HSE06-D3(BJ)//r2SCAN+rVV10 predicts that the reaction O-Al(acac)2* + H2O + H2O → O-Al(OH)(acac)* + Hacac + H2O (co-reactant's ligand exchange; following O-H* + Al(acac)3 → O-Al(acac)2* + Hacac; the grafted Al is bonded to one O of the surface) on hydroxylated α-cristobalite SiO2(101) (single silanols, 4.9 OH/nm²) (simulation cell of area 1.63 nm²) (remark: not checked against measurements) has a co-adsorption energy of both molecules before reaction, negative if bound of -0.80 eV, a ΔE from infinitely separated reactants to infinitely separated products of 0.99 eV, an E_rxn at the preferred site among those considered (non-interacting reactants to non-interacting products) of 0.59 eV, a relative energy of the adsorbed product state before desorption (separated reactants = 0) of -0.05 eV and an E_des (both gaseous products) of 1.04 eV.
RPBE//r2SCAN+rVV10 gives the etch step (*N)2(*NH)SiF + HF(g) + HF(g) → (*N)(*NH)SiF2 + *NH + HF(g) (HF breaking the Si-N back bond (to *N), with a second HF as the proton's relay) on β-Si3N4(0001) with surface densities of 6.0 NH2/nm² and 6.0 NH/nm² (cell area 1.50 nm²) (remark: not checked against measurements; a proton is already shared or passed in the adsorbed state) a co-adsorption energy of both molecules before reaction (negative if bound) of -1.04 eV.